Calculated properties

| formula | system | functional | remark | result |
|---|---|---|---|---|
| Ru(CH$_2$CHCHCH) on the (0001) surface of ruthenium | - | rev-vdW-DF2 | this method missed its lab check | formation energy (against Ru(s), CH4(g) and H2(g)) 4.13 eV |
| O_i in amorphous InGaZnO$_4$ with a low mass density of 5.53 g/cm³ | E$_F$ = E$_c$, μ = ½E(O$_2$), O_a–O_b peroxo species when q = 0, r(O_a–Ga) = 1.99 Å, r(O_a–Zn) = 2.10, 2.43 Å, r(O_b–Zn) = 1.98, 2.01 Å | r2SCAN meta-GGA | a learned potential made the glass; not checked against measurements, and a related check on crystals missed; one site in one model | formation energy (charge 0) 0.17 eV; formation energy (charge -2) -1.45 eV |
| MoBr on the (321) surface of molybdenum | - | r²SCAN+rVV10//rev-vdW-DF2 | the same calculation in rev-vdW-DF2 missed its lab check; some starts fell apart, so it may be short-lived | formation energy (against Mo(s), HBr(g) and H2(g)) -2.22 eV |
| Rh(CH2CHCCH2)Cp adsorbed on Rh(211) | - | RPBE//rev-vdW-DF2 | the same calculation in rev-vdW-DF2 missed its lab check | formation energy (against Rh(s), CH4(g) and H2(g)) 10.26 eV |